PBEsol predicts that PdAuSn6 (R-3) has a lowest zone-center optical phonon frequency (negative if imaginary) of 34.12 cm^-1.

PET-OMat-S (machine-learned potential) gives Ge5S2Se2Te (R3m) a lowest zone-center optical phonon frequency (negative if imaginary) of 37.05 cm^-1.

SevenNet-0 (machine-learned potential) predicts that Al6Cu3Ru (No. 156) has a lowest zone-center optical phonon frequency (negative if imaginary) of 58.38 cm^-1.

PET-OMat-S (machine-learned potential) predicts that LiCs2NF6 (No. 225) (at 9 GPa) has a lowest zone-center optical phonon frequency (negative if imaginary) of -303.1 cm^-1.

PBEsol predicts that Ni2Ir4Ti2B (No. 139) has a lowest zone-center optical phonon frequency (negative if imaginary) of 75.97 cm^-1.

PET-OMat-S (machine-learned potential) gives Mn2Co3In (Cmmm) a lowest zone-center optical phonon frequency (negative if imaginary) of 95.60 cm^-1.

PBEsol gives Ni2Si (Fm-3m) (on the lattice of Pd2Si) a lowest zone-center optical phonon frequency (negative if imaginary) of 142.2 cm^-1.

MACE-MPA-0 (machine-learned potential) predicts that SnCoSc2 (No. 123) has a lowest zone-center optical phonon frequency (negative if imaginary) of 86.33 cm^-1.